Calculated properties

We ran scalar-relativistic CCSD(T) on a single gas-phase pair of neutral Mg and V atoms (state: lowest found, energy reference: free atoms) (remark: not checked against measurements) and found that its E_int at R = 1.1 Å is 42.45 eV, its E_int at R = 1.2 Å is 28.07 eV, its E_int at R = 1.5 Å is 9.524 eV, its E_int at R = 1.6 Å is 6.884 eV, its E_int at R = 1.8 Å is 3.743 eV and its E_int at R = 2 Å is 1.770 eV.
When a single gas-phase pair of neutral Ar and Te atoms (state: lowest found, energy reference: free atoms) is calculated with scalar-relativistic ωB97M-V (remark: not checked against measurements), the E_int at R = 2 Å is 3.806 eV, the E_int at R = 2.2 Å is 2.045 eV, the E_int at R = 2.4 Å is 1.329 eV, the E_int at R = 2.6 Å is 0.924 eV, the E_int at R = 2.8 Å is 0.461 eV and the E_int at R = 3 Å is 0.214 eV.
When a single gas-phase pair of neutral Ca and Hf atoms (state: lowest found, energy reference: free atoms) is calculated with scalar-relativistic Hartree-Fock (remark: not checked against measurements; lacks spin-orbit coupling, which matters here), the E_int at R = 1 Å is 150.3 eV, the E_int at R = 1.1 Å is 99.21 eV, the E_int at R = 1.2 Å is 67.31 eV, the E_int at R = 1.3 Å is 46.60 eV, the E_int at R = 1.4 Å is 32.70 eV and the E_int at R = 1.5 Å is 23.18 eV.
When a single gas-phase pair of neutral O and Te atoms (state: lowest found, energy reference: free atoms) is calculated with scalar-relativistic r²SCAN (remark: not checked against measurements), the E_int at R = 0.5 Å is 846.6 eV, the E_int at R = 0.6 Å is 476.2 eV, the E_int at R = 0.7 Å is 283.1 eV, the E_int at R = 0.8 Å is 176.9 eV, the E_int at R = 0.9 Å is 112.9 eV and the E_int at R = 1 Å is 68.59 eV.